[AM05] Ge2 Pd6 Si1 in P-62m (remark: doubtful: it includes the strain energy of another functional's geometry): E_form = -0.67 eV per atom
[r2SCAN meta-GGA] Co2 Cu7 Sn3 in Imm2: mean density of states in a window of roughly ±0.4 eV centred on E_F = 0.477 states/eV per atom, spin polarization near the Fermi level = -38.65 %, largest atomic spin magnetic moment = 1.269 μB